the gas-phase reaction SnH3(iBu) → SnH3 + iBu; ωB97M(2)//PBE0-D3(BJ); bond dissociation enthalpy at 298 K: 280.3 kJ/mol
cubic GaSb, fluorine atom occupying an antimony lattice site, neutral, off-site F, vacancy–interstitial-like, defect concentration 1×10²⁰ cm⁻³; PBEsol (partly with r2SCAN force constants) + T-matrix and Boltzmann transport (remark: the same calculation in r2SCAN missed its lab check; from a small supercell, whose images affect the defect strongly; the host's gap nearly or wholly closes in this functional; sensitive to a small gap between the defect's levels); lattice thermal conductivity at 200 K: 13.3 W/(m K); lattice thermal conductivity at 400 K: 8.35 W/(m K); lattice thermal conductivity at 600 K: 6.13 W/(m K)
VSi2 [P6222], Pt on V's site; PBEsol + defect scattering theory (remark: not checked against measurements; only the initial slope, as a whole at.% may add far less); residual resistivity in the dilute limit (averaged over directions): 67.3 μΩ cm per at.%
hexagonal GeO2, complex formed by hydrogen at an interstitial site and the oxygen vacancy, minimum-energy configuration at every charge state; r2SCAN (remark: not checked against measurements); relaxation volume (charge +1, Fermi level at the valence band top): -10.0 Å³; relaxation volume (charge +1, Fermi level at the conduction band bottom): -3.3 Å³; slope of the formation energy with tensile biaxial strain in the (001) plane (charge +1, Fermi level at the valence band top): 45 meV/%; slope of the formation energy with tensile strain under uniaxial stress along [100] (charge +1, Fermi level at the valence band top, minimum over orientations): -2 meV/%; slope of the formation energy with tensile strain under uniaxial stress along [100] (charge +1, Fermi level at the valence band top, maximum over orientations): 27 meV/%